Calculated properties

HSE06 gives a C atom (bonded to 3 Si at 1.87 to 1.90 Å and 1 Al at 1.99 Å; 3.0 Å from the defect's centre; 0.8 Å into the 4H-SiC from the interface at the C face (000-1) of 4H-SiC) at a C dangling bond (backed by three Si) (charge 0; spin moment 1 μB; 1.1 Å into the 4H-SiC from the interface at the C face (000-1) of 4H-SiC) in a stack of Al2O3 on 4H-SiC(0001) (remark: one small model of the interface) an IAO atomic charge of carbon in the electronic ground state of -1.08 e.
HSE06 predicts that a C atom (bonded to 1 C at 1.64 Å and 3 Si at 1.90 to 1.93 Å; 2.6 Å from the defect's centre; 1.3 Å into the 4H-SiC from the interface at the Si face (0001) of 4H-SiC) at a regular C-C bond with added H (charge +1; 0.2 Å into the 4H-SiC from the interface at the Si face (0001) of 4H-SiC) in a stack of 4H-SiC/SiO2 heterostructure formed on the polar faces (model no. 4) (remark: one small model of the interface; the passivant doesn't stay bonded at the defect) has an IAO atomic charge of carbon in the electronic ground state of -0.80 e.